[HSE06] rutile SnO2 (space group P42/mnm), Ir on Sn's site, charge +1, spin 1, about D2h symmetry, nucleus: Ir with 6 O at 1.94 to 1.97 Å, part of the defect and with the most spin (remark: transition-metal guests' couplings missed their lab check; much of the isotropic part may be the PAW potential's error; the PAW potential made test molecules' isotropic parts too large; the orbital term is left out, and may be large; the isotropic part lacks core polarization; in a test radical the isotropic part was over 25% off the all-electron value): isotropic ¹⁹³Ir hyperfine coupling a = -81.0 MHz
[HSE06] rutile TiO2 (space group P42/mnm), Ir on Ti's site, charge +1, spin 1, about D2h symmetry, nucleus: Ir with 6 O at 1.91 to 1.97 Å, part of the defect and with the most spin (remark: transition-metal guests' couplings missed their lab check; much of the isotropic part may be the PAW potential's error; the PAW potential made test molecules' isotropic parts too large; the orbital term is left out, and may be large; the isotropic part lacks core polarization; in a test radical the isotropic part was over 25% off the all-electron value): isotropic ¹⁹³Ir hyperfine coupling a = -78.5 MHz
[DD-PBE0 on HSE06 geometries] monoclinic IGZO (space group P2/m, No. 10), iridium-for-gallium substitution (Ir_Ga), Ga and Zn ordered in rows, charge 0, spin 1, about Cs symmetry, nucleus: Ir with 5 O at 2.02 to 2.10 Å, part of the defect and with the most spin (remark: transition-metal guests' couplings missed their lab check; much of the isotropic part may be the PAW potential's error; the PAW potential made test molecules' isotropic parts too large; the orbital term is left out, and may be large; the isotropic part lacks core polarization): isotropic ¹⁹³Ir hyperfine coupling a = -65.2 MHz